α-AlF3(01-12) (CN = 5 site), reaction Al* + 3 F* + 2 SiI4(g) → Al vacancy + AlFI2(g) + 2 SiFI3(g) at a top Al atom (originally bonded to 5 F), 1.92 nm² cell
functional: r2SCAN+rVV10
remark: this method missed its lab check on which materials etch
energy change of the overall reaction per etched atom: 5.19 eV

amorphous Al2O3 with 7.2 F per nm², reaction Al* + 3 F* + Zn(C2H5)2(g) → Al vacancy + AlF2(C2H5)(g) + ZnF(C2H5)(g) at a top Al atom (originally bonded to 2 O and 2 F), 1.11 nm² cell
functional: r2SCAN+rVV10
remark: this method missed its lab check on which materials etch; one patch of a glass that a learned potential made; the surface is metastable, as it has a lower form
energy change of the overall reaction per etched atom: 3.87 eV

pristine bixbyite In2O3(111) surface, reaction In* + 3 Hacac(g) → In vacancy holding 3 H + In(acac)3(g) at a top In atom (originally bonded to 5 O), 1.78 nm² cell
functional: HSE06-D3(BJ)//r2SCAN+rVV10
remark: r2SCAN+rVV10 missed its lab check on which materials etch
energy change of the overall reaction per etched atom: -0.94 eV

bulk CoCl2 (R-3m), etch reaction CoCl2(s) + NH3(g) → CoCl2(NH3)(g)
functional: RPBE//r2SCAN+rVV10
remark: only r2SCAN+rVV10 has a lab check's verdict
energy change of the overall reaction per etched atom: -0.13 eV

InF3(01-12), reaction In* + 3 F* + C2H6(g) → In vacancy + InF2(C2H5)(g) + HF(g) at a top In atom (originally bonded to 6 F), 1.17 nm² cell
functional: r2SCAN+rVV10
remark: this method missed its lab check on which materials etch
energy change of the overall reaction per etched atom: 5.53 eV

HfF4 bulk (C2/c), etch reaction HfF4(s) + 2 HI(g) → HfF2I2(g) + 2 HF(g)
functional: RPBE//r2SCAN+rVV10
remark: only r2SCAN+rVV10 has a lab check's verdict
energy change of the overall reaction per etched atom: 1.20 eV

amorphous GaF3, reaction Ga* + 3 F* + 3 HCl(g) → Ga vacancy + GaCl3(g) + 3 HF(g) at a top Ga atom (originally bonded to 5 F), 1.39 nm² cell
functional: r2SCAN+rVV10
remark: this method missed its lab check on which materials etch; one site of one small amorphous model
energy change of the overall reaction per etched atom: 1.96 eV

(0001) surface of ruthenium with one adatom, reaction Ru* + Hhfac(g) → Ru(hfac)(g) + 0.5 H2(g) at the added Ru atom (originally bonded to 3 Ru), 1.57 nm² cell
functional: RPBE//r2SCAN+rVV10
remark: not checked against measurements; another spin state is close in energy; its electronic state is in doubt
energy change of the overall reaction per etched atom: 2.66 eV

clean w-ZnO(10-10), reaction Zn* + 2 Htfac(g) → Zn vacancy holding 2 H + Zn(tfac)2(g) (tfac = trifluoroacetylacetonate) at a top Zn atom (originally bonded to 3 O), 1.34 nm² cell
functional: HSE06-D3(BJ)//r2SCAN+rVV10
remark: r2SCAN+rVV10 missed its lab check on which materials etch
energy change of the overall reaction per etched atom: -0.88 eV

MgF2 bulk (P42/mnm), etch reaction MgF2(s) + 2 Hhfac(g) → Mg(hfac)2(g) + 2 HF(g)
functional: r2SCAN+rVV10
energy change of the overall reaction per etched atom: 2.48 eV

fluorinated (-111) surface of monoclinic ZrO2 with 18.0 F atoms per nm², reaction Zr* + 4 F* + 2 C2H6(g) → Zr vacancy + ZrF2(C2H5)2(g) + 2 HF(g) at a top Zr atom (originally bonded to already come out onto the surface, 6.4 Å from its site, and has 6 F), in a rebuilt form of the surface, 1.33 nm² cell
functional: HSE06-D3(BJ)//r2SCAN+rVV10
remark: r2SCAN+rVV10 missed its lab check on which materials etch; the surface has many rebuilt forms, and lower ones may exist; the surface is metastable, as it has a lower form
energy change of the overall reaction per etched atom: 7.25 eV

fluorinated β-Ga2O3(010), with 11.6 F per nm², reaction Ga* + 3 F* + Hacac(g) → Ga vacancy + GaF2(acac)(g) + HF(g) at a top Ga atom (originally bonded to 3 F and 2 O), 1.37 nm² cell
functional: RPBE//r2SCAN+rVV10
remark: r2SCAN+rVV10 missed its lab check on which materials etch; the surface is metastable, as it has a lower form
energy change of the overall reaction per etched atom: 1.48 eV

Cu(111) with an adatom, reaction Cu* + 2 HCl(g) + 2 N2H4(g) → CuCl2(N2H4)2(g) + H2(g) at the added Cu atom (originally bonded to 3 Cu), 1.37 nm² cell
functional: r2SCAN+rVV10
remark: not checked against measurements
energy change of the overall reaction per etched atom: -2.17 eV

amorphous HfF4, reaction Hf* + 4 F* + 3 CH4(g) → Hf vacancy + HfF(CH3)3(g) + 3 HF(g) at a top Hf atom (originally bonded to 6 F), 1.39 nm² cell
functional: r2SCAN+rVV10
remark: this method missed its lab check on which materials etch; one site of one small amorphous model
energy change of the overall reaction per etched atom: 10.23 eV

ZnF2 (110), reaction Zn* + 2 F* + 2 Hhfac(g) → Zn vacancy + Zn(hfac)2(g) + 2 HF(g) at a top Zn atom (originally bonded to 5 F), 1.65 nm² cell
functional: rev-vdW-DF2//r2SCAN+rVV10
remark: r2SCAN+rVV10 missed its lab check on which materials etch; a structure isn't fully relaxed
energy change of the overall reaction per etched atom: 2.09 eV

ScF3(100) (5-fold-coordinated site), reaction Sc* + 3 F* + Sn(acac)2(g) → Sc vacancy + ScF2(acac)(g) + SnF(acac)(g) at a top Sc atom (originally bonded to 5 F), 1.62 nm² cell
functional: HSE06-D3(BJ)//r2SCAN+rVV10
remark: r2SCAN+rVV10 missed its lab check on which materials etch; the vacancy's form may be peculiar to r2SCAN+rVV10
energy change of the overall reaction per etched atom: 4.67 eV

bulk MgCl2 (R-3m), etch reaction MgCl2(s) + 2 pyridine(g) → MgCl2(py)2(g) (py = pyridine)
functional: r2SCAN+rVV10
energy change of the overall reaction per etched atom: -0.03 eV

LaCl3 (10-10), reaction La* + 3 Cl* + 2 NH3(g) → La vacancy + LaCl3(NH3)2(g) at a top La atom (originally bonded to 8 Cl), 1.96 nm² cell
functional: HSE06-D3(BJ)//r2SCAN+rVV10
remark: not checked against measurements
energy change of the overall reaction per etched atom: 2.80 eV

amorphous HfO2 film surface carrying 6.7 fluorine atoms per nm², reaction Hf* + 4 F* + 4 HBr(g) → Hf vacancy + HfBr4(g) + 4 HF(g) at a top Hf atom (originally bonded to 5 F and 1 O), 1.19 nm² cell
functional: RPBE//r2SCAN+rVV10
remark: r2SCAN+rVV10 missed its lab check on which materials etch; one patch of a glass that a learned potential made; the surface is metastable, as it has a lower form
energy change of the overall reaction per etched atom: 2.45 eV

LaF3(0001), reaction La* + 3 F* + NH3(g) → La vacancy + LaF3(NH3)(g) at a top La atom (originally bonded to 9 F), 1.33 nm² cell
functional: rev-vdW-DF2//r2SCAN+rVV10
remark: not checked against measurements
energy change of the overall reaction per etched atom: 4.42 eV

bulk YF3 (Pnma), etch reaction YF3(s) + CH4(g) → YF2(CH3)(g) + HF(g)
functional: rev-vdW-DF2//r2SCAN+rVV10
remark: only r2SCAN+rVV10 has a lab check's verdict
energy change of the overall reaction per etched atom: 6.79 eV

ZrF4 bulk (C2/c), etch reaction ZrF4(s) + HBr(g) → ZrF3Br(g) + HF(g)
functional: HSE06-D3(BJ)//r2SCAN+rVV10
remark: only r2SCAN+rVV10 has a lab check's verdict
energy change of the overall reaction per etched atom: 2.41 eV

SnF4 (001), reaction Sn* + 4 F* + 3 CH4(g) → Sn vacancy + SnF(CH3)3(g) + 3 HF(g) at a top Sn atom (originally bonded to 6 F), 1.65 nm² cell
functional: RPBE//r2SCAN+rVV10
remark: r2SCAN+rVV10 missed its lab check on which materials etch
energy change of the overall reaction per etched atom: 3.48 eV

amorphous AlOF, reaction Al* + 3 F* + 2 HBr(g) → Al vacancy + AlFBr2(g) + 2 HF(g) at a top Al atom (originally bonded to 4 F and 2 O), in a rebuilt form of the surface, 1.39 nm² cell
functional: HSE06-D3(BJ)//r2SCAN+rVV10
remark: r2SCAN+rVV10 missed its lab check on which materials etch; one site of one small amorphous model
energy change of the overall reaction per etched atom: 5.55 eV

NiCl2 (10-14), reaction Ni* + 2 Cl* + 2 pyridine(g) → Ni vacancy + NiCl2(py)2(g) (py = pyridine) at a top Ni atom (originally bonded to 5 Cl), 1.44 nm² cell
functional: ωB97M-V//r2SCAN+rVV10
remark: not checked against measurements; a structure isn't fully relaxed; another spin state is close in energy
energy change of the overall reaction per etched atom: 0.80 eV

fluorinated bixbyite Y2O3(111), with 3.1 F per nm², reaction Y* + 3 F* + 2 Hhfac(g) → Y vacancy + YF(hfac)2(g) + 2 HF(g) at a top Y atom (originally bonded to 3 O and 3 F), 1.94 nm² cell
functional: rev-vdW-DF2//r2SCAN+rVV10
remark: r2SCAN+rVV10 missed its lab check on which materials etch
energy change of the overall reaction per etched atom: 6.66 eV

fluorinated (110) surface of rutile SnO2 bearing 9.3 F atoms per nm², reaction Sn* + 4 F* + Si(CH3)3(OCH3)(g) → Sn vacancy + SnF3(OCH3)(g) + SiF(CH3)3(g) at a top Sn atom (originally bonded to 5 O and 1 F), 1.29 nm² cell
functional: r2SCAN+rVV10
remark: this method missed its lab check on which materials etch; sensitive to the slab's thickness
energy change of the overall reaction per etched atom: 5.63 eV

LiF(100), reaction Li* + F* + HCOOH(g) → Li vacancy + Li(HCOO)(g) + HF(g) at a top Li atom (originally bonded to 5 F), 1.18 nm² cell
functional: ωB97M-V//r2SCAN+rVV10
remark: r2SCAN+rVV10 missed its lab check on which materials etch
energy change of the overall reaction per etched atom: 3.65 eV

bulk MgO (Fm-3m), etch reaction MgO(s) + 2 HCl(g) + NH3(g) → MgCl2(NH3)(g) + H2O(g)
functional: HSE06-D3(BJ)//r2SCAN+rVV10
remark: only r2SCAN+rVV10 has a lab check's verdict
energy change of the overall reaction per etched atom: 0.35 eV